Computed values

GaN (wurtzite), Zr content 18.8% of cation sites, compensating cation vacancies 6.25% of cation sites, no applied stress, one SQS realization with cell contents Ga36Zr9N48 by DFT (LDA) (remark: not checked against measurements) → lattice constant a 3.245 Å, lattice constant c 5.137 Å
amorphous Ga-Zn-O with Ga:Zn = 5:1, Ga atom (neighbours O at 1.81, 1.81 and 1.86 Å; nearest metal Ga at 2.72 Å; 1.59 Å from the defect) at an O vacancy (charge +1; the missing O was bonded to 3 Ga; nearest metals Ga at 1.6 Å, Ga at 1.7 Å, Ga at 2.6 Å, Ga at 3.3 Å and Ga at 3.4 Å) by LAK on r2SCAN geometries (remark: not checked against measurements; a learned potential made the glass; the structure isn't a minimum in HSE06; the isotropic part lacks core polarization; this form is never the stable one in HSE06) → isotropic ⁶⁹Ga hyperfine coupling 708 MHz, principal ⁶⁹Ga hyperfine value (smallest in size) 645 MHz, principal ⁶⁹Ga hyperfine value (middle in size) 647 MHz, principal ⁶⁹Ga hyperfine value (largest in size) 834 MHz
gaseous B(GeH3)Cl2⁻, doublet, anion of: dichloro(germyl)borane by ωB97X-D3(BJ) → zero-point energy 0.764 eV, lowest harmonic wavenumber 106 cm-1, highest harmonic wavenumber 2078 cm-1
a-In–Ga–Zn–O with cation ratio In:Ga:Zn = 4:2:3, In atom (with a share of the trapped electrons; neighbours O at 2.10, 2.13 and 2.23 Å; nearest metal Zn at 2.61 Å; 4.19 Å from the defect) at an O vacancy holding one H (charge -1; as H on metal; the missing O was bonded to 3 In and 1 Zn; nearest metals In at 2.2 Å, In at 2.2 Å, Zn at 2.3 Å, In at 2.3 Å and Ga at 3.2 Å) by HSE06 ΔSCF on r2SCAN geometries (remark: not checked against measurements; a learned potential made the glass; it may ionize in a larger cell; metals trap two of the electrons, and in HSE06 such forms are almost never as stable as charge +1; without the cell's charged background, about 0.2 eV higher per unit of positive charge) → core-level In 3d binding-energy shift (relative to its element's mean in the defect-free film) -0.87 eV
a-In–Ga–Zn–O with cation ratio In:Ga:Zn = 1:3:6, O atom (neighbours Ga at 1.84 Å (which has 4 O), Zn at 1.89 Å (3 O), In at 2.06 Å (5 O); 2.56 Å from the defect) at an O vacancy (charge +2; the missing O was bonded to 1 In and 3 Zn; nearest metals Zn at 2.2 Å, In at 2.4 Å, Zn at 2.8 Å, Ga at 3.0 Å and Zn at 3.0 Å), 1 eV broadening applied, energy calibrant: measured ZnO peak by LAK with a full core hole on r2SCAN geometries (remark: such values missed their lab check; a learned potential made the glass) → onset of the O K-edge absorption (where the cross-section reaches 0.25 Mb) 532.20 eV, centroid of the O K-edge absorption (over 528 to 548 eV) 538.39 eV, peak energy of the O K-edge absorption (1st of 3 peaks) 533.8 eV, peak energy of the O K-edge absorption (2nd of 3 peaks) 537.2 eV, peak energy of the O K-edge absorption (3rd of 3 peaks) 541.6 eV
gaseous Ba(iPr-fmd)2, iPr-fmd: N,N'-diisopropylformamidinato by PBE0-D3(BJ) → shortest Ba-N distance (centre to ligand) 2.590 Å, longest Ba-N distance (centre to ligand) 2.674 Å, intrinsic atomic orbital charge on the central Ba 1.81 e, Bader charge on the central Ba 1.60 e
B-doped silica glass with B/Si = 4/15 (simulated as Si30B8O72), reaction B-O + HF → B-F + H-O of one molecule with one B-O bond, at one 1.37 Å bond between the attacked B (bonded to 3 O) and the leaving O (bonded to 1 B and 1 Si, bond angle 125°), selected for its low transition state by rev-vdW-DF2 on r2SCAN+rVV10 geometries (remark: barely checked against measurements; the glass is a bond-switching model; probably about 0.2 eV too low, to judge by coupled cluster on molecules; the attacked bond doesn't fully break) → transition-state energy (relative to the free gas and the empty glass) 0.42 eV, activation barrier (from the molecule's lowest state beside the bond) 0.84 eV
clean molybdenum (110) surface, MoOF4 adsorbed on a full inhibitor layer of acetylacetone (enol) (bound by Hacac → C5H7O2* + ½ H2; 3.3 per nm²), less one molecule per cell,, 1.54 nm² supercell by optB88-vdW//r2SCAN+rVV10 (remark: not checked against measurements; its electronic state is in doubt) → molecular adsorption energy (negative if bound) -2.79 eV
SiF4/RuAl(110), clean surface, coverage 1.00 per nm², reacted: split into SiF3 (on Ru) and F (on Al and Ru), 1 Si-F bond opened by vdW-DF2 (remark: the same calculation in r2SCAN+rVV10 missed its lab check; other products may be lower) → reactive adsorption energy from the gas (negative if exothermic) -0.60 eV
a-HfO2 with Ru(0001) top and bottom electrodes, Hf atom (bonded to 6 O at 2.01 to 2.36 Å and 1 Ru at 2.86 Å; 2.7 Å into the amorphous HfO2 from the electrode's outer plane) in a stack by LAK ΔSCF on r2SCAN geometries (remark: atoms' shifts narrowly missed their lab check; one small model of the interface; the stack has a lower, rebuilt form; the shift's zero is unsure by a few tenths of an eV; the frozen core made Hf's shifts 21% too large in test molecules) → core-level Hf 4f binding-energy shift (relative to the mean line 3 to 5.5 Å from the metal in the amorphous HfO2) -0.43 eV
wurtzite GaN (space group No. 186), Fe on the Ga site (Fe(Ga)), charge 0, spin 5/2, about C3v symmetry, nucleus: Ga with 4 N at 1.94 to 1.95 Å, 3.19 Å from the atom with the most spin, mean of 6 alike by DD-PBE0 on HSE06 geometries → net spin on the atom (in its Voronoi cell) 0.010 electrons
HfZrO4 (space group No. 65), Gd on the Hf site (Gd(Hf)) by DD-RSH-CAM (remark: a lower state may be missing; this method missed its lab check on levels) → zero phonon line (electron capture at charge 0) 5.11 eV, relaxation energy (electron capture at charge 0) 1.60 eV, mean phonon energy (electron capture at charge 0) 48 meV, lower bound on the Huang Rhys factor (electron capture at charge 0) 33.4, classical barrier to nonradiative capture (electron capture at charge 0) 1.92 eV, emission peak if radiative (electron capture at charge 0) 3.51 eV
reaction ZrF4(g) + Si2H6(g) → Zr(SiH3)F3(g) + SiH3F(g) by ωB97M-V//ωB97X-D3(BJ) (remark: not checked against measurements) → reaction enthalpy at 298 K 96.6 kJ/mol, Gibbs energy of reaction at 100 °C and 1 bar 89.6 kJ/mol, Gibbs energy of reaction at 200 °C and 1 bar 88.5 kJ/mol, Gibbs energy of reaction at 300 °C and 1 bar 87.5 kJ/mol, Gibbs energy of reaction at 400 °C and 1 bar 86.7 kJ/mol
the transition state of the gas-phase ligand exchange GeCl4 + Al(CH3)3 → GeCl3CH3 + Al(CH3)2Cl, singlet path by ωB97X-D3(BJ) → magnitude of the imaginary frequency 160 cm-1, total Hirshfeld charge on the first reactant's atoms 0.07 e
(100)-oriented orthorhombic Hf0.5Zr0.5O2 on amorphous SiO2, Hf atom (bonded to 6 O at 1.99 to 2.30 Å and 1 Hf at 3.52 Å; 2.1 Å from the defect's centre; 4.0 Å into the orthorhombic Hf0.5Zr0.5O2 from the interface) at an O vacancy (charge -2; 5.7 Å into the orthorhombic Hf0.5Zr0.5O2 from the interface) in a stack by HSE06 ΔSCF (remark: atoms' shifts narrowly missed their lab check; one small model of the interface; the alloy is an ordered stand-in; the frozen core made Hf's shifts 21% too large in test molecules) → core-level Hf 4f binding-energy shift (relative to the mean line inside the orthorhombic Hf0.5Zr0.5O2 without the defect) -1.58 eV
gaseous MoMeCl5⁻, doublet, anion of: pentachloro(methyl)molybdenum by ωB97X-D3(BJ) → zero-point energy 1.180 eV
amorphous Al2O3 with 7.2 OH per nm², surface Al atom (bonded to 4 O, and to C of the adsorbate; 1.5 Å below the adsorbate-free surface's top heavy atom) beside reacted ZnEt2 (split into C2H5Zn (on O) and C2H5 (on Al)), coverage 0.45 per nm² by HSE06 ΔSCF on r2SCAN+rVV10 geometries (remark: its lab check passed, but had no case like this; one small patch, and a learned potential made the glass; the surface is metastable, as it has a lower form; its calibration, in a metal, may not carry over; other products may be lower) → core-level Al 2p3/2 binding energy (from the vacuum level of the adsorbate-free surface, calibrated to one measured line) 78.85 eV
reaction W(CH3C(CH2)(CH3)N)((CH3)3CN)* → W((CH3)3CN)* + CH3C(CH2)(CH3)N* on Si-terminated tetragonal WSi2(112) by harmonic transition-state theory on optB88-vdW//rev-vdW-DF2 (remark: the same calculation in rev-vdW-DF2 missed its lab check on barriers; the saddle has no imaginary mode on a rigid slab) → log10 of the forward rate constant in s⁻¹ (200 °C) -4.9, log10 of the forward rate constant in s⁻¹ (300 °C) -1.8, log10 of the forward rate constant in s⁻¹ (400 °C) 0.4, log10 of the backward rate constant in s⁻¹ (300 °C, per site at unit coverages) -0.1
gaseous W(C2Me2)(CO)4, name: (2-butyne)tetracarbonyltungsten by ωB97M-V without VV10//ωB97X-D3(BJ) (remark: not checked against measurements) → mean static electronic polarizability 23.7 Å³
gas-phase dissociative electron attachment e⁻ + Co(C2Me2)(CO)(NO) → Co(C2Me2)(CO)⁻ + NO, C2Me2: 2-butyne by PBE0-D3(BJ)//ωB97X-D3(BJ) (remark: not checked against measurements; a ground state's spin is unsure) → thermochemical threshold energy at 0 K 1.34 eV
(101) surface of α-cristobalite SiO2 with a single-silanol density of 4.9 nm⁻², C atom (in C6H17HfN2O; bonded to 2 H, N and C; one of 2 alike) of the adsorbed product of the step O-Hf(NEtMe)3* + H2O → O-Hf(NEtMe)2(OH)* + HNEtMe (earlier: Hf(NEtMe)4 binds at O-H and loses NEtMe as HNEtMe), adsorbed at a surface density of 0.61 × 10¹⁴ per cm² by r2SCAN ΔSCF on r2SCAN+rVV10 geometries (remark: its lab check passed, but had no case like this; the product may have lower forms) → core-level C 1s binding energy (from the vacuum level of the adsorbate-free surface, calibrated to one measured line) 290.58 eV
uncoated TiN(100) substrate, ordered monolayer of the carboxylic acid C3H6O2 (R-COOH → RCOO* + ½ H2, R = ethyl) by optB88-vdW on rev-vdW-DF2 geometries (remark: this kind of calculation missed its lab check) → packing density with the lowest energy per molecule (out of 3.2, 3.74 and 4.48) 4.48 molecules/nm²
YNiAl (space group No. 189), structure optimized with r2SCAN by r2SCAN + Boltzmann transport with a constant mean free path (remark: this method missed its lab check; the bands' parts of the mean Hall coefficient nearly cancel, so unequal scattering could change even its sign; so anisotropic that a polycrystal's value can lie far from the mean) → apparent carrier density from the size of the mean Hall coefficient at 295 K 13.8 ×10²² cm⁻³, Hall mobility at 295 K per nm of mean free path 0.364 cm²/(V s)
InGaZnO4 (space group No. 10), Li-vacancy pair (Li(Zn)–V(O)), cation-ordered supercell, global-minimum configuration found per charge state by DFT-HSE06 (remark: not checked against measurements) → relaxation volume (charge -1, Fermi level at the valence band top) -3.7 Å³, relaxation volume (charge -1, Fermi level at the conduction band bottom) -7.4 Å³, slope of the formation energy with tensile biaxial strain in the (001) plane (charge -1, Fermi level at the valence band top) -5 meV/%, slope of the formation energy with tensile strain under uniaxial stress along [100] (charge -1, Fermi level at the valence band top) 16 meV/%
gas-phase dissociation Pt(MeCp)Me → Pt(MeCp) + CH3 by B2GP-PLYP-D3(BJ)//ωB97X-D3(BJ) (remark: not checked against measurements; a ground state's spin is unsure) → bond dissociation energy at 0 K 2.93 eV
t-ZrO2:B (P42/nmc) with 6.25% B on the cation sublattice and 1.56% charge-compensating V_O on the O sublattice, no applied stress, one SQS realization with cell contents Zr30B2O63 by DFT-r2SCAN (remark: not checked against measurements; the tetragonal cell is distorted, and is tetragonal only on average) → mean optical permittivity 4.90
sphalerite (ZnS), vacancy-H pair (V(S)–H(i)), ground-state configuration in each charge state by DFT-r2SCAN (remark: the pair may not be bound; not checked against measurements) → lowest principal value of the elastic dipole (positive if it expands the crystal) (charge +3, Fermi level at the valence band top) 16.8 eV, middle principal value of the elastic dipole (positive if it expands the crystal) (charge +3, Fermi level at the valence band top) 18.4 eV, highest principal value of the elastic dipole (positive if it expands the crystal) (charge +3, Fermi level at the valence band top) 19.0 eV
a-In–Ga–Zn–O with cation ratio In:Ga:Zn = 1:2:1, O atom (bonded to 2 Ga and 1 Zn; 3.95 Å from the defect) at an O vacancy (charge +2; the missing O was bonded to 1 In and 2 Ga; nearest metals In at 1.8 Å, Ga at 1.9 Å, Ga at 2.2 Å, Ga at 3.5 Å and Zn at 3.7 Å) by HSE06 on r2SCAN geometries (remark: such values missed their lab check; a learned potential made the glass; includes a lasting rearrangement of the glass) → quadrupole coupling C_Q of ¹⁷O 3.33 MHz
a single Al adatom on Ni(111) by RPBE → distance to the nearest Ni atom (at its lowest site) 2.36 Å, height above the clean surface's outermost atom (at its lowest site) 1.84 Å, Bader charge (at its lowest site) 0.97 e, magnitude of its Hirshfeld spin moment (at its lowest site) 0.08 μB, energy in the hcp hollow less that in the fcc hollow -0.017 eV
Ta3N5 (space group No. 63), B on the Ta site (B(Ta)), 8f Wyckoff site, 6 N neighbours, mean distance 2.09 Å by DFT-r2SCAN → distance from the B atom to its nearest neighbour, N (charge +4) 1.45 Å, displacement of the B atom from the lattice site (charge +4) 1.05 Å, distance from the B atom to its nearest neighbour, N (charge -2) 1.47 Å, displacement of the B atom from the lattice site (charge -2) 1.03 Å
CF4 adsorbed on bare W(110), coverage 0.88 per nm², intact by r2SCAN+rVV10 → deformation energy of the surface 0.00 eV, deformation energy of the adsorbate 0.00 eV, interaction energy of the deformed adsorbate and surface -0.22 eV, nonlocal dispersion term of the adsorption energy -0.18 eV, zero-point energy change on adsorption 0.01 eV, highest harmonic wavenumber of the adsorbate 1243 cm-1
a free-standing (001) film of 6 cation layers cut from brookite (Pbca) TiO2, indexed on a 9.2 × 5.4 × 5.1 Å cell, with 2 × (O replaced by 2 F) on each face per 50 Å² cell by r2SCAN+rVV10 (remark: the same calculation in HSE06 missed its lab check; the k-mesh can miss a band edge) → ionisation energy (from the bulk band edge, face with the higher vacuum level) 8.23 eV, ionisation energy (from the bulk band edge, face with the lower vacuum level) 7.97 eV